DFT results

MgV₂(PO₄)₂(OH)₂ (space group P-1, #2) by r²SCAN+U shifted to the HSE06 gap → long-wavelength refractive index 1.73, high-frequency dielectric constant ε_∞ 2.99, index of refraction at 589 nm 1.76, long-wavelength birefringence 0.089, Δn at 589 nm 0.097, ν_d 40
Ti₃AlN (titanium aluminum nitride) (space group C2/m, #12) by r²SCAN → Ti 3d PDOS at E_F (states/eV/Ti atom) 0.62, Al 3p PDOS at E_F (states/eV/Al atom) 0.11, N 2p PDOS at E_F (states/eV/N atom) 0.042
intermetallic Sr₃Mg₄Sn₄ (space group Immm, #71) by r²SCAN → solar energy absorption of an opaque layer 49 %, visible transmittance T_vis at a film thickness of 10 nm 12 %, spectral width of the hyperbolic regime 0.11 eV, ⟨ε_2^inter⟩ (800–2500 nm) 4.8
LaAg₈Te₆ (lanthanum silver telluride) (space group R-3, #148) by r²SCAN+rVV10 → barycentre of the filled part of the Te 5s band referenced to the Fermi energy -10.93 eV, number of 5p electrons per tellurium atom in filled states 4.6, barycentre of the filled part of the Te 5p band referenced to the Fermi energy -2.30 eV
Hf₂ON₂ (space group P1, #1) by r²SCAN shifted to the HSE06 gap → optical absorption edge at 1 μm⁻¹ (direct transitions only) 3.63 eV, calculated absorption onset relative to the band gap 0.51 eV, optical absorption edge at 10 μm⁻¹ (direct transitions only) 4.21 eV, linear absorption coefficient (direct transitions, 589 nm) 0.00 per μm, photovoltaic efficiency limit of a 0.5 μm film from direct optical transitions 1.1 %
C₁₀H₁₀Br₈N₂Sn (space group P-1, #2) by r²SCAN+rVV10 → E_form -0.2 eV per atom
Cs₃ReCl₈ (cesium rhenium chloride) (space group P6₃mc, #186) by r²SCAN+rVV10 → volume 32 Å³ per atom
CePH (space group P6₃/mmc, #194) by HSE → calculated E_gap 0.8 eV
Na₃CdIn₃Cl₈ (sodium cadmium indium chloride) (space group R-3m, #166) by r²SCAN+rVV10 → electric field gradient V_zz at In -3.09 ×10²¹ V/m², EFG asymmetry (In) 0.40, abs(C_Q) for In 57.6 MHz, frequency of the uppermost In NQR line 9.48 MHz
intermetallic Sc₆MgZr₃ (space group P2₁/m, #11) by r²SCAN → plasma energy 1.76 eV, Fermi velocity v_F (rms) 1.69 ×10⁵ m/s, figure of merit ρ_0λ 29.2 ×10⁻¹⁶ Ω m², minimum unscreened plasma frequency 1.06 eV, maximum Drude plasma frequency 2.52 eV, figure of merit ρλ along the optimal transport axis 15.2 ×10⁻¹⁶ Ω m²
RbK2AgF4 (space group Cmcm) by r²SCAN → nearest-neighbour Ag–F distance 2.28 Å, nearest-neighbour K–F distance 2.57 Å, nearest-neighbour Rb–F distance 2.83 Å
intermetallic Sc₂Ru₃Sn (space group P-3m1, #164) by r²SCAN → Re(ε) at 633 nm 11, imaginary dielectric function ε_2(633 nm) 15
intermetallic Mg₃Ag₄Zn₂ (space group C2/m, #12) by r²SCAN → unscreened plasma energy of the conduction electrons 7.98 eV, smallest eigenvalue of the unscreened plasma frequency tensor 7.36 eV, first (lowest) plasmon energy 7.94 eV, quasi-static Q_LSPR (−ε_1/ε_2) at 633 nm 0.50, solar energy absorption of an opaque layer 22 %, visible transmittance T_vis at a film thickness of 10 nm 30 %
intermetallic PdZnAl₄ (space group I4₁/amd, #141) by r²SCAN (remark: metallic, and in good metals electrons carry most of the heat) → ratio of bulk modulus to shear modulus 2.06, speed of longitudinal sound waves 6.05 km/s, transverse speed of sound 3.29 km/s, v_m 3.67 km/s, Debye temperature T_D 424 K, minimum lattice thermal conductivity κ_min 1.1 W m-1 K-1
C₇H₄OCl₂ (space group P2₁, #4) by r²SCAN+rVV10 → nearest-neighbour C–H distance 1.08 Å, nearest-neighbour C–O distance 1.22 Å, nearest-neighbour C–C distance 1.38 Å, nearest-neighbour C–Cl distance 1.72 Å
Ba₂Zn₃Ga₄Ge (barium zinc gallium germanide) (space group P-4m2, #115) by r²SCAN → electric field gradient V_zz at Ba -4.16 ×10²¹ V/m², EFG asymmetry (Ba) 0.55, abs(C_Q) for Ba 23.7 MHz, frequency of the uppermost Ba NQR line 12.5 MHz, electric field gradient V_zz at Ge -8.33 ×10²¹ V/m², EFG asymmetry (Ge) 0.00
Ba6W2ON6 (space group R-3) by r²SCAN → m_h (∥ ab) 1.9 m_0, m*_h,∥c 1.7 m_0
SrCo₃B₂ (strontium cobalt boride) (space group P6/mmm, #191) by r²SCAN → reflectance (λ = 450 nm) 43 %, reflectance (λ = 550 nm) 45 %, reflectance (λ = 633 nm) 46 %, reflectance (λ = 650 nm) 47 %
La₄Au₃Sb₈ (lanthanum gold antimonide) (space group P-4m2, #115) by r²SCAN+rVV10 → imaginary part of the interband dielectric function at 0.5 eV 35, imaginary part of the interband dielectric function at 0.75 eV 28, imaginary part of the interband dielectric function at 1 eV 18, imaginary part of the interband dielectric function at 1.25 eV 14, imaginary part of the interband dielectric function at 1.5 eV 12, imaginary part of the interband dielectric function at 2 eV 17
KIn₄I₅ (potassium indium iodide) (space group I4/m, #87) by r²SCAN → non-SOC r2SCAN band gap 1.79 eV
gamma-PbGe₄O₉ by r²SCAN shifted to the HSE06 gap → optical absorption edge at 1 μm⁻¹ (direct transitions only) 5.41 eV, calculated absorption onset relative to the band gap 0.10 eV, optical absorption edge at 10 μm⁻¹ (direct transitions only) 5.54 eV, linear absorption coefficient (direct transitions, 589 nm) 0.00 per μm, photovoltaic efficiency limit of a 0.5 μm film from direct optical transitions 0.0 %
NiU₂O₆ (nickel uranium oxide) (space group P321, #150) by r²SCAN+U → DOS effective mass m_d* of the conduction band 16 m_0, N_C (300 K) 1.6e+21 cm⁻³, CB1–CB2 separation within the CBM spin channel 0.00 eV, separation between E_c↑ and E_c↓ 0.01 eV, hole DOS mass m_dh 22 m_0, hole effective density of states (Nv) at 300 K 2.7e+21 cm⁻³
Na₂Mn₂Fe(PO₄)₃ (space group C2, #5) by r²SCAN+U → Fe atomic magnetic moment μ(Fe) -4.00 Bohr magnetons
Cs3RbAu4 (space group Pmmm) by r²SCAN shifted to the HSE06 gap → long-wavelength refractive index 2.48, high-frequency dielectric constant ε_∞ 6.17, index of refraction at 589 nm 3.05, long-wavelength birefringence 0.006, Δn at 589 nm 0.034, optical absorption edge at 1 μm⁻¹ (direct transitions only) 1.72 eV